Simulation summary

| compound | space group | system | theory | remark | result |
|---|---|---|---|---|---|
| ZnIn₂Se₄ (zinc indium selenide) | I-4 | (0 0 1) facet, terminated by a half layer of In over 2 Se, from the bulk band edges | HSE06 | - | ionization potential 6.05 eV |
| SiGe | F-43m | Ga migration by the interstitial mechanism, ordered zinc-blende, charge +1 | r²SCAN | - | migration barrier (in all three dimensions) 1.42 eV |
| Al₂Te₅ (aluminum telluride) | C2/m | vacancy on the aluminum sublattice (VAl) | r²SCAN+rVV10 with HSE06 band edges | further charges may be stable | unpaired electrons (charge +1) 0.00; unpaired electrons (charge -2) 1; unpaired electrons (charge -3) 0.00 |
| CaY2ZrO6 | R3 | self-trapped hole | r²SCAN | - | trapping energy 0.76 eV; level above valence band 2.03 eV; distortion energy 1.27 eV |
| BaSiO₃ | R-3m | cobalt-on-silicon substitution (CoSi), 6c site (0, 0, 0.38) | r²SCAN with HSE06 band edges | Its formation energy is below zero at every Fermi level, so either the crystal takes up this defect in bulk, or a competing phase that would limit it isn't listed | unpaired electrons (charge 0) 1; unpaired electrons (charge -1) 0.00; unpaired electrons (charge -2) 3; unpaired electrons (charge -3) 2 |
| paracostibite (CoSbS) | - | vacancy on the sulfur sublattice (VS) | r²SCAN with HSE06 band edges | further charges may be stable | unpaired electrons (charge 0) 0.00; unpaired electrons (charge -1) 1 |
| ThAuSi (thorium gold silicide) | P-6m2 | (0001) facet, terminated by AuSi over Th | r²SCAN | - | work function 4.93 eV |
| Cs₃Y(PO₄)₂ | P2₁ | magnesium-on-yttrium substitution (MgY), 2a site at (0.34, 0.79, 0.34) | HSE06 | further charges may be stable | transition level above valence band (0/-1) 0.96 eV; transition level below conduction band (0/-1) 5.29 eV |
| Cu2Zn0.5Mn0.5SiS4 | Pmn21 | random alloy | r²SCAN | - | mixing energy 0.6 meV/atom; interaction parameter 0.018 eV per shared site; net spin moment 0.00 μB/atom; density 3.93 g/cm³; volume above Vegard's law 0.0 % |
| monoclinic HfO2 | P21/c | C on O's site next to In on Hf's site | HSE06 | the host may rearrange around C_O–In_Hf(+2) | binding energy (positive if they attract) (Fermi level at mid-gap) 1.22 eV |
| beta-Li₃PO₄ | - | nitrogen-on-oxygen substitution (NO), site multiplicity 4, Wyckoff letter b, coordinates 0.21, 0.69, 0.4 | HSE06 | - | transition level above valence band (+1/0) 1.47 eV; transition level below conduction band (+1/0) 6.55 eV; transition level above valence band (0/-1) 3.43 eV; transition level below conduction band (0/-1) 4.58 eV |
| Cd4SeS3 | Pmn21 | interstitial S | r²SCAN+rVV10 with HSE06 band edges | - | transition level above valence band (+2/+1) 0.23 eV; transition level below conduction band (+2/+1) 1.82 eV; transition level above valence band (+1/0) 0.52 eV; transition level below conduction band (+1/0) 1.52 eV |
| ordered MgSe₀.₇₅S₀.₂₅ | Pmn2₁ | nitrogen-on-sulfur substitution (NS) | r²SCAN+rVV10 with HSE06 band edges | - | zero phonon line (electron capture at charge 0) 3.06 eV; relaxation energy (electron capture at charge 0) 0.50 eV; mean phonon energy (electron capture at charge 0) 42 meV; lower bound on the Huang Rhys factor (electron capture at charge 0) 12.0; classical barrier to nonradiative capture (electron capture at charge 0) 3.29 eV; emission peak if radiative (electron capture at charge 0) 2.56 eV |
| LaAg8Al4 | I4/mmm | (110) surface, ending in 2 Ag over 2 Ag and 2 Al | r²SCAN | - | work function 4.06 eV |
| Y5Ir2In4 | Pbam | (010) surface, ending in half a plane of Y over In | r²SCAN | - | tensile surface stress averaged over directions 0.8 N/m |
| 3C-SiC | F-43m | oxygen-on-carbon substitution (OC) | r²SCAN | - | transition level above valence band (+2/+1) 1.44 eV; transition level above valence band (+1/0) 1.74 eV |
| HfZrO4 | Pc | La on Zr's site next to Sr on Hf's site, an ordered alloy | r²SCAN | the host may rearrange around La_Zr–Sr_Hf(+1); the host may rearrange around Sr_Hf(+1) | binding energy (positive if they attract) (La_Zr(0) + Sr_Hf(+1) → La_Zr–Sr_Hf(+1)) 0.31 eV |
| La₂Mo₂O₇ (lanthanum molybdenum oxide) | Pnnm | (1 0 0) facet, terminated by La over O and, on the other side, terminated by O over O | r²SCAN | - | mean surface energy 1.91 J/m²; mean tensile surface stress averaged over directions 0.0 N/m |
| Bi2S6O21 | P-1 | Sn on Bi's site, site 2i at 0.09 0.09 0.27 | HSE06 | - | transition level above valence band (+1/-1) 2.32 eV; transition level below conduction band (+1/-1) 3.70 eV |
| BaIrAl₉ intermetallic | P6₃/mmc | (10-10) facet, terminated by Al over 4 Al | r²SCAN | - | work function 4.02 eV |
| MgV6O15 | Cm | - | r²SCAN | - | energy of formation -2.56 eV per atom |
| monoclinic Cu₂GeS₃ (0 1 0) | - | terminated by CuGeS₂ over Cu₂S₂ | r²SCAN | - | surface energy 0.48 J/m² |
| BaMoO₄ (barium molybdenum oxide) | P2₁/m | fluorine-on-oxygen substitution (FO), crystallographic site 2e, x/a = 0.36, y/b = 0.25, z/c = 0.01 | r²SCAN with HSE06 band edges | further charges may be stable | unpaired electrons (charge +1) 0.00; unpaired electrons (charge 0) 1 |
| CdGaAsS | R3m | antisite gallium on the cadmium sublattice (GaCd) | HSE06 | - | transition level above valence band (+1/0) 1.39 eV; transition level below conduction band (+1/0) 0.00 eV |